First-principles data

When the (10-10) surface plane of B$_2$Be$_3$CoV$_3$ in P-62m (no spin) is calculated with r2SCAN, the surface energy is 3.21 J/m2. We ran r2SCAN on the (10-14) surface plane of NaRhS$_2$ in R-3m and found that its surface energy is 0.64 J/m2. When the (001) surface plane of O$_6$RhSbSn in Pc is calculated with r2SCAN (remark: may be polar), the surface energy is 1.65 J/m2. We ran r2SCAN on the (2-1-12) surface plane of AsGeO$_6$Y in P312 and found that its surface energy is 1.25 J/m2. When the (110) surface plane of Ga$_2$La$_8$O$_{19}$Ti$_2$ in Pm is calculated with r2SCAN, the surface energy is 0.79 J/m2. When the (221) surface of Os2TiAl in P4/mmm is calculated with r2SCAN, the surface energy is 3.07 J/m2. When the (110) surface plane of BiO$_2$SeY in Cmcm is calculated with r2SCAN, the surface energy is 0.69 J/m2. When the (10-10) surface plane of Ga$_2$Pt$_2$Zn in P-3m1 is calculated with r2SCAN, the surface energy is 1.21 J/m2. When the (001) surface plane of Mo$_2$Si in I4/mcm is calculated with r2SCAN, the surface energy is 2.92 J/m2. When the (102) surface plane of stannite Cu$_2$HgSiTe$_4$ is calculated with r2SCAN, the surface energy is 0.35 J/m2. When the (110) surface plane of As$_4$Ta$_5$ in I4/m is calculated with r2SCAN, the surface energy is 1.04 J/m2. We ran r2SCAN on the (102) surface plane of AlFe$_2$MgN$_4$ in I-4 and found that its surface energy is 1.67 J/m2. When the (110) surface plane of LaNiSi in I4$_1$md (no spin) is calculated with r2SCAN, the surface energy is 1.19 J/m2. When the (210) surface of Co3PtBe4 in P4/mmm is calculated with r2SCAN, the surface energy is 2.54 J/m2. We ran r2SCAN on the (001) surface plane of CoFe$_2$Ni$_3$Pt$_3$ in C2 and found that its surface energy is 1.88 J/m2. When the (10-10) surface plane of O$_4$SnSr$_2$ in P-62m is calculated with r2SCAN, the surface energy is 1.10 J/m2.